First-principles data

Compound, Case, Functional, Remark, Computed mean energy of the second-lowest Bi p level in the gap (above the valence band edge) [eV], Computed bottom of the second-lowest Bi p level in the gap (above the valence band edge) [eV], Computed top of the second-lowest Bi p level in the gap (above the valence band edge) [eV], Filling of the second-lowest Bi p level in the gap [%], Share on Bi of the second-lowest Bi p level in the gap [%]
GaN (P63mc) with Bi on 6.25% of the N sites (2.7×10²¹ cm⁻³), "periodic array of neutral dopants, at the undoped r2SCAN lattice, no spin-orbit coupling", r²SCAN, not checked against measurements; the doped cell is a semimetal, 1.98, 1.72, 2.23, 100, 37